Calculated properties

Q: What does r2SCAN+SOC give for conduction-band electrons in monoclinic Na5GaGe2 (#11) (remark: The undoped crystal's own electrons and holes change the coefficient by 10 μV/K or more up to 10¹⁸ per cm³ at 600 K and up to 10¹⁹ at 900 K, and the second set's often at heavier doping and lower temperature too. Those values hang on the gap, and on giving electrons and holes the same relaxation time. r2SCAN usually makes a gap too narrow. HSE06 gives these bands a gap of 0.38 eV)?
A: The peak relaxation-time-normalized power factor at 300 K with S at least 100 μV K⁻¹ in absolute value is 1.6 ×10¹⁰ W/(m K² s).

Task: estimate the r2SCAN+SOC result for conduction-band electrons in ABW-type LiZnPO4·H2O.
Answer: maximum power factor per unit relaxation time (PF/τ) at 300 K 3.0 ×10¹⁰ W/(m K² s), maximum power factor per unit relaxation time (PF/τ) at 600 K 8.4 ×10¹⁰ W/(m K² s) and maximum power factor per unit relaxation time (PF/τ) at 900 K 16 ×10¹⁰ W/(m K² s)

Task: estimate the r2SCAN+SOC result for hole transport in triclinic BiMgO(AsO4) (#2).
Answer: maximum power factor per unit relaxation time (PF/τ) at 300 K 12 ×10¹⁰ W/(m K² s), maximum power factor per unit relaxation time (PF/τ) at 600 K 19 ×10¹⁰ W/(m K² s) and maximum power factor per unit relaxation time (PF/τ) at 900 K 20 ×10¹⁰ W/(m K² s)

Task: estimate the HSE06+SOC result for electrons in Ag2Sc2HfS6 (P-31m).
Answer: maximum power factor per unit relaxation time (PF/τ) at 300 K 15 ×10¹⁰ W/(m K² s), maximum power factor per unit relaxation time (PF/τ) at 600 K 36 ×10¹⁰ W/(m K² s) and maximum power factor per unit relaxation time (PF/τ) at 900 K 58 ×10¹⁰ W/(m K² s)

Q: What does r2SCAN+SOC give for conduction-band electrons in monoclinic Na2ZnGe2S6 (#9)?
A: The maximum power factor per unit relaxation time (PF/τ) at 300 K is 9.0 ×10¹⁰ W/(m K² s), the maximum power factor per unit relaxation time (PF/τ) at 600 K is 16 ×10¹⁰ W/(m K² s) and the maximum power factor per unit relaxation time (PF/τ) at 900 K is 20 ×10¹⁰ W/(m K² s).

Q: What does HSE06+SOC give for hole transport in rhombohedral ZrP2Se6 (#146)?
A: The maximum power factor per unit relaxation time (PF/τ) at 300 K is 14 ×10¹⁰ W/(m K² s), the maximum power factor per unit relaxation time (PF/τ) at 600 K is 22 ×10¹⁰ W/(m K² s) and the maximum power factor per unit relaxation time (PF/τ) at 900 K is 24 ×10¹⁰ W/(m K² s).

Task: estimate the r2SCAN+SOC result for electrons in LiH2PO2 (C2/m).
Answer: maximum power factor per unit relaxation time (PF/τ) at 300 K 12 ×10¹⁰ W/(m K² s), maximum power factor per unit relaxation time (PF/τ) at 600 K 32 ×10¹⁰ W/(m K² s) and maximum power factor per unit relaxation time (PF/τ) at 900 K 54 ×10¹⁰ W/(m K² s)

Q: What does HSE06+SOC give for hole transport in cubic ordered Cd0.875Zn0.125Te (#216)?
A: The maximum power factor per unit relaxation time (PF/τ) at 300 K is 5.9 ×10¹⁰ W/(m K² s), the maximum power factor per unit relaxation time (PF/τ) at 600 K is 16 ×10¹⁰ W/(m K² s) and the maximum power factor per unit relaxation time (PF/τ) at 900 K is 29 ×10¹⁰ W/(m K² s).

Q: What does r2SCAN+SOC give for electrons in BN (Fmm2)?
A: The maximum power factor per unit relaxation time (PF/τ) at 300 K is 5.4 ×10¹⁰ W/(m K² s), the maximum power factor per unit relaxation time (PF/τ) at 600 K is 15 ×10¹⁰ W/(m K² s) and the maximum power factor per unit relaxation time (PF/τ) at 900 K is 29 ×10¹⁰ W/(m K² s).

Q: What does HSE06+SOC give for electrons in YBi2O4F (P4/mmm)?
A: The maximum power factor per unit relaxation time (PF/τ) at 300 K is 2.3 ×10¹⁰ W/(m K² s), the maximum power factor per unit relaxation time (PF/τ) at 600 K is 6.4 ×10¹⁰ W/(m K² s) and the maximum power factor per unit relaxation time (PF/τ) at 900 K is 12 ×10¹⁰ W/(m K² s).

Task: estimate the HSE06 result for conduction-band electrons in cubic HoAl3 (#221).
Answer: maximum power factor per unit relaxation time (PF/τ) at 900 K 0.023 ×10¹⁰ W/(m K² s)

Q: What does r2SCAN+SOC give for electrons in Lu2Si2O7 (C2/m)?
A: The maximum power factor per unit relaxation time (PF/τ) at 300 K is 2.9 ×10¹⁰ W/(m K² s), the maximum power factor per unit relaxation time (PF/τ) at 600 K is 7.9 ×10¹⁰ W/(m K² s) and the maximum power factor per unit relaxation time (PF/τ) at 900 K is 14 ×10¹⁰ W/(m K² s).

Task: estimate the r2SCAN+SOC result for hole transport in rhombohedral CuGaTeSe (#160) (remark: The undoped crystal's own electrons and holes change the coefficient by 10 μV/K or more up to 10²⁰ per cm³ at 300 K, up to 10²¹ at 600 K and up to 10²¹ at 900 K, and the second set's often at heavier doping and lower temperature too. Those values, of which some even have their sign reversed, hang on the overlap, and on giving electrons and holes the same relaxation time. r2SCAN can close a real gap. HSE06 gives these bands no gap).
Answer: maximum power factor per unit relaxation time (PF/τ) at 300 K 2.4 ×10¹⁰ W/(m K² s), maximum power factor per unit relaxation time (PF/τ) at 600 K 1.8 ×10¹⁰ W/(m K² s) and maximum power factor per unit relaxation time (PF/τ) at 900 K 0.29 ×10¹⁰ W/(m K² s)

Task: estimate the HSE06+SOC result for hole transport in orthorhombic perovskite BaZrS3.
Answer: maximum power factor per unit relaxation time (PF/τ) at 300 K 18 ×10¹⁰ W/(m K² s), maximum power factor per unit relaxation time (PF/τ) at 600 K 38 ×10¹⁰ W/(m K² s) and maximum power factor per unit relaxation time (PF/τ) at 900 K 51 ×10¹⁰ W/(m K² s)

Task: estimate the r2SCAN+SOC result for hole transport in monoclinic Ca2WO5 (#14) (remark: The holes are so heavy that they may hop rather than move in bands, which the calculation assumes).
Answer: maximum power factor per unit relaxation time (PF/τ) at 300 K 8.2 ×10¹⁰ W/(m K² s), maximum power factor per unit relaxation time (PF/τ) at 600 K 9.5 ×10¹⁰ W/(m K² s) and maximum power factor per unit relaxation time (PF/τ) at 900 K 11 ×10¹⁰ W/(m K² s)

Q: What does r2SCAN+SOC give for hole transport in hexagonal ordered Sr0.5Ca0.5As (#189) (remark: The undoped crystal's own electrons and holes change the coefficient by 10 μV/K or more up to 10¹⁸ per cm³ at 300 K, up to 10¹⁹ at 600 K and up to 10²⁰ at 900 K, and the second set's often at heavier doping and lower temperature too. Those values, of which some even have their sign reversed, hang on the gap, and on giving electrons and holes the same relaxation time. r2SCAN usually makes a gap too narrow. HSE06 gives these bands a gap of 0.57 eV)?
A: The maximum power factor per unit relaxation time (PF/τ) at 300 K is 3.8 ×10¹⁰ W/(m K² s), the maximum power factor per unit relaxation time (PF/τ) at 600 K is 13 ×10¹⁰ W/(m K² s) and the maximum power factor per unit relaxation time (PF/τ) at 900 K is 22 ×10¹⁰ W/(m K² s).